First-principles data

At the TM level, the (100) face of ScHfTi$_{2}$Sb$_{2}$ (space group I4mm, tetragonal) (t$_{film}$ = 3.9 Å) shows a density of states within about 0.2 eV of the Fermi energy of 1.836 states/eV per atom.

At the PBEsol level, the (10-11) surface of Ta5Nb2Ni6 (space group R-3m) (8.3 Å film) shows a density of states within about 0.2 eV of the Fermi energy of 1.095 states/eV per atom.

At the HSE06 level, the (001) face of VMo$_{11}$ (space group Immm, orthorhombic) (t$_{film}$ = 19.8 Å) shows a density of states within about 0.2 eV of the Fermi energy of 0.518 states/eV per atom.

At the LDA level, the (001) face of La$_{8}$Al$_{2}$Ge (space group C2/m, monoclinic) (t$_{film}$ = 13.4 Å) shows a density of states within about 0.2 eV of the Fermi energy of 1.139 states/eV per atom.

According to r2SCAN+SOC, the (010) face of ScHf$_{2}$Zr$_{3}$N$_{6}$ (space group C2/m, monoclinic) (t$_{film}$ = 14.4 Å) has a density of states within about 0.2 eV of the Fermi energy of 0.378 states/eV per atom.

At the PBEsol level, the (100) face of Ta$_{4}$Rh$_{5}$ (space group I4/mmm, tetragonal) (t$_{film}$ = 4.2 Å) shows a density of states within about 0.2 eV of the Fermi energy of 0.960 states/eV per atom.

According to HLE17, Pt$_{4}$Pd$_{4}$Zn (space group I4/mmm, tetragonal) has a density of states within about 0.2 eV of the Fermi energy of 1.155 states/eV per atom.

According to r2SCAN, the (110) face of ordered ZrIn$_{0.5}$Al$_{0.5}$ (space group Pmmm, orthorhombic) (t$_{film}$ = 7.5 Å) has a density of states within about 0.2 eV of the Fermi energy of 0.912 states/eV per atom.

According to LDA, the (100) surface of BaMgCu (space group P4/nmm) (6.5 Å film) has a density of states within about 0.2 eV of the Fermi energy of 1.105 states/eV per atom.

At the r2SCAN+rVV10 level, the (0001) surface of NiSnSb (space group R-3m) (21.1 Å film) shows a density of states within about 0.2 eV of the Fermi energy of 0.505 states/eV per atom.

According to r2SCAN+rVV10, Pd3InSn (space group C2/m) has a density of states within about 0.2 eV of the Fermi energy of 0.290 states/eV per atom.

At the PBEsol level, the (100) face of Hf$_{2}$PdGe$_{2}$ (space group P4/mbm, tetragonal) (t$_{film}$ = 13.1 Å) shows a density of states within about 0.2 eV of the Fermi energy of 0.552 states/eV per atom.